hybrid DFT (HSE06) run on wurtzite AlN (P63mc), Sr on Al's site, charge 0, spin 1/2, about Cs symmetry, nucleus: N with 4 Al at 1.85 to 1.90 Å, 2.73 Å from the atom with the most spin, mean of 2 alike finished: ¹⁴N principal hyperfine coupling constant (smallest in magnitude) = 1.03 MHz, intermediate-magnitude principal value of the ¹⁴N hyperfine tensor = 1.04 MHz, ¹⁴N HFC tensor principal value of greatest magnitude = 10.3 MHz, core polarisation term of the ¹⁴N isotropic HFCC = -2.92 MHz
hybrid DFT (HSE06) run on boron nitride (BN) (#216), vacancy-O pair (VB–ON), charge +1, spin 3/2, about C3v symmetry, nucleus: N with 3 B at 1.53 Å, with the most spin, mean of 3 alike (remark: a state with opposed spins is lower; not HSE06's ground state) finished: ¹⁴N principal hyperfine coupling constant (smallest in magnitude) = 0.68 MHz, intermediate-magnitude principal value of the ¹⁴N hyperfine tensor = 0.72 MHz, ¹⁴N HFC tensor principal value of greatest magnitude = 39.9 MHz, core polarisation term of the ¹⁴N isotropic HFCC = -13.1 MHz
hybrid DFT (HSE06) run on wurtzite GaN (P63mc), In on Ga's site next to interstitial F, charge 0, spin 1/2, about C1 symmetry, nucleus: N with 4 Ga at 1.93 to 1.95 Å, 2.77 Å from the atom with the most spin (remark: this charge is never the stable one) finished: ¹⁴N principal hyperfine coupling constant (smallest in magnitude) = 6.24 MHz, intermediate-magnitude principal value of the ¹⁴N hyperfine tensor = 6.28 MHz, ¹⁴N HFC tensor principal value of greatest magnitude = 14.0 MHz, core polarisation term of the ¹⁴N isotropic HFCC = -2.38 MHz